DFT results

With r²SCAN, we obtain for a neutral C vacancy defect (Vac_C) (next to 4 W) in trigonal WSiC₂ in P3m1 (32-atom supercell, referenced to the pure elements) a defect formation energy of 0.03 eV. With MACE-MPA-0+D3(BJ) (machine-learned potential), we obtain for neutral H in an interstitial position (Hᵢ) in trigonal SnSi₅C₆ in P3m1 (48-atom supercell, referenced to the pure elements) a defect formation energy of 0.55 eV.